{"formula": "CuAlSi2P4", "sg": "I-4, No. 82", "xc": "r2SCAN", "bulk modulus B [GPa]": 103}
{"formula": "Hf3SnO8", "sg": "P2, No. 3", "xc": "r2SCAN", "r2SCAN phonon thermal conductivity in the a direction at 300 K from Boltzmann transport theory [W m-1 K-1]": 13.01, "b-axis lattice thermal conductivity at 300 K from the Boltzmann transport equation with r2SCAN [W m-1 K-1]": 8.49, "r2SCAN BTE lattice thermal conductivity along c at 300 K [W m-1 K-1]": 12.74, "phonon MFP at 50% of cumulative κL at 300 K from the Boltzmann transport equation with r2SCAN [nm]": 58.7, "isotopically pure average lattice thermal conductivity at 300 K (r2SCAN, BTE) [W m-1 K-1]": 11.48, "proportion of heat-carrying phonon scattering due to four-phonon interactions in an r2SCAN BTE calculation at 300 K [%]": 2.8}
{"formula": "La2O2(O2)", "sg": "C2/m, No. 12", "xc": "HSE06", "BTE-calculated a-axis lattice thermal conductivity κL at T = 300 K at the HSE06 level [W m-1 K-1]": 8.75, "κph,b (300 K, HSE06 BTE) [W m-1 K-1]": 8.54, "phonon thermal conductivity along c at 300 K from Boltzmann transport calculations with the HSE06 hybrid functional [W m-1 K-1]": 6.11, "phonon MFP at 50% of cumulative κL at 300 K from the HSE06 Boltzmann transport equation [nm]": 28.6, "average isotopically pure lattice thermal conductivity at 300 K (BTE, HSE06) [W m-1 K-1]": 7.89, "four-phonon scattering rate normalized to the total rate for heat-carrying phonons at 300 K (BTE at the HSE06 level) [%]": 5.0}
{"formula": "CsMgF3", "sg": "P63/mmc", "xc": "HSE06", "calculated electronic band gap [eV]": 8.74}